When C7H9CuNO7P2 (P-1) is calculated with r2SCAN+rVV10 shifted to the HSE06 gap, the static refractive index n(0) is 1.75, the high-frequency dielectric constant is 3.06, the refractive index at a wavelength of 589 nm is 1.78, the optical birefringence (λ → ∞) is 0.143, the birefringence at 589 nm is 0.153 and the V-number is 30.

When barium digermanate (BaGe2O5) (Cmce) is calculated with r2SCAN shifted to the HSE06 gap, the static refractive index n(0) is 1.89, the high-frequency dielectric constant is 3.58, the refractive index at a wavelength of 589 nm is 1.92, the optical birefringence (λ → ∞) is 0.028, the birefringence at 589 nm is 0.030 and the V-number is 46.

When Rb2BiNpSe4 (P2/m) is calculated with r2SCAN+rVV10 shifted to the HSE06 gap, the static refractive index n(0) is 2.51, the high-frequency dielectric constant is 6.29, the refractive index at a wavelength of 589 nm is 2.74, the optical birefringence (λ → ∞) is 0.249, the birefringence at 589 nm is 0.397 and the direct-transition absorption onset at α = 1 × 10⁴ cm⁻¹ is 2.53 eV.

When Ti3V2O9 (C2/c) is calculated with r2SCAN+U shifted to the HSE06 gap, the static refractive index n(0) is 2.41, the high-frequency dielectric constant is 5.83, the refractive index at a wavelength of 589 nm is 2.60, the optical birefringence (λ → ∞) is 0.072, the birefringence at 589 nm is 0.063 and the direct-transition absorption onset at α = 1 × 10⁴ cm⁻¹ is 2.51 eV.

When Bi3ScTi3O12 (Pc) is calculated with r2SCAN shifted to the HSE06 gap + SOC, the static refractive index n(0) is 2.35, the high-frequency dielectric constant is 5.54, the refractive index at a wavelength of 589 nm is 2.44, the optical birefringence (λ → ∞) is 0.059, the birefringence at 589 nm is 0.068 and the V-number is 21.

We ran r2SCAN+rVV10 shifted to the HSE06 gap on Fr2LiAlAs2 (Ibam) and found that its static refractive index n(0) is 2.69, its high-frequency dielectric constant is 7.26, its refractive index at a wavelength of 589 nm is 3.18, its optical birefringence (λ → ∞) is 0.125, its birefringence at 589 nm is 0.248 and its direct-transition absorption onset at α = 1 × 10⁴ cm⁻¹ is 1.90 eV.

When Zn4OS3 (P-43m) is calculated with r2SCAN shifted to the HSE06 gap, the static refractive index n(0) is 2.26, the high-frequency dielectric constant is 5.10, the refractive index at a wavelength of 589 nm is 2.40, the direct-transition absorption onset at α = 1 × 10⁴ cm⁻¹ is 2.31 eV, the calculated excess of the optical onset over the energy gap is 0.02 eV and the direct-transition absorption onset at α = 10 × 10⁴ cm⁻¹ is 4.38 eV.

We ran r2SCAN shifted to the HSE06 gap on uranyl selenate (UO2(SeO4)) (P2_1/c) and found that its static refractive index n(0) is 1.83, its high-frequency dielectric constant is 3.33, its refractive index at a wavelength of 589 nm is 1.86, its optical birefringence (λ → ∞) is 0.056, its birefringence at 589 nm is 0.044 and its V-number is 30.

We ran r2SCAN+rVV10 shifted to the HSE06 gap on LaPoCl (P4/nmm) and found that its static refractive index n(0) is 2.95, its high-frequency dielectric constant is 8.69, its refractive index at a wavelength of 589 nm is 3.44, its optical birefringence (λ → ∞) is 0.233, its birefringence at 589 nm is 0.334 and its direct-transition absorption onset at α = 1 × 10⁴ cm⁻¹ is 1.35 eV.

We ran r2SCAN+U+rVV10 shifted to the HSE06 gap on PuTiBr6 (C2/m) and found that its static refractive index n(0) is 1.99, its high-frequency dielectric constant is 3.98, its refractive index at a wavelength of 589 nm is 2.08, its optical birefringence (λ → ∞) is 0.153, its birefringence at 589 nm is 0.210 and its direct-transition absorption onset at α = 1 × 10⁴ cm⁻¹ is 2.81 eV.

We ran r2SCAN shifted to the HSE06 gap on SrPdO(AsO4) (C2/c) and found that its static refractive index n(0) is 2.82, its high-frequency dielectric constant is 7.97, its optical birefringence (λ → ∞) is 2.180, its birefringence at 589 nm is 0.279, its direct-transition absorption onset at α = 1 × 10⁴ cm⁻¹ is 1.59 eV and its calculated excess of the optical onset over the energy gap is 0.12 eV.

We ran r2SCAN shifted to the HSE06 gap on Li3SrCrN3 (R-3) and found that its static refractive index n(0) is 2.58, its high-frequency dielectric constant is 6.64, its refractive index at a wavelength of 589 nm is 3.70, its optical birefringence (λ → ∞) is 0.294, its birefringence at 589 nm is 2.367 and its direct-transition absorption onset at α = 1 × 10⁴ cm⁻¹ is 1.83 eV.

When vaterite calcium carbonate (Ama2 model) is calculated with r2SCAN shifted to the HSE06 gap, the static refractive index n(0) is 1.62, the high-frequency dielectric constant is 2.63, the refractive index at a wavelength of 589 nm is 1.64, the optical birefringence (λ → ∞) is 0.165, the birefringence at 589 nm is 0.172 and the V-number is 64. In the lab, CaCO3 (calcite) shows a refractive index of 1.658 (at 589 nm, one index of a birefringent crystal). In the lab, CaCO3 (calcite, R-3c) shows an electronic permittivity of 2.182 (along c, extrapolated from visible refractive index, refractive index dispersion) and a size of the birefringence of 0.172 (optically negative).

When Bi3AsS6 (Cmc2_1) is calculated with r2SCAN shifted to the HSE06 gap + SOC, the static refractive index n(0) is 3.54, the high-frequency dielectric constant is 12.5, the refractive index at a wavelength of 589 nm is 4.30, the optical birefringence (λ → ∞) is 0.182, the birefringence at 589 nm is 0.197 and the direct-transition absorption onset at α = 1 × 10⁴ cm⁻¹ is 1.51 eV.

We ran r2SCAN+U shifted to the HSE06 gap on AlTaW2O8 (P2/c) and found that its static refractive index n(0) is 2.42, its high-frequency dielectric constant is 5.85, its refractive index at a wavelength of 589 nm is 2.58, its optical birefringence (λ → ∞) is 0.109, its birefringence at 589 nm is 0.099 and its direct-transition absorption onset at α = 1 × 10⁴ cm⁻¹ is 1.54 eV.

When MoMn2P12 (C2/c) is calculated with r2SCAN shifted to the HSE06 gap, the static refractive index n(0) is 4.08, the high-frequency dielectric constant is 16.6, the refractive index at a wavelength of 589 nm is 4.81, the optical birefringence (λ → ∞) is 0.079, the birefringence at 589 nm is 0.156 and the direct-transition absorption onset at α = 1 × 10⁴ cm⁻¹ is 1.22 eV.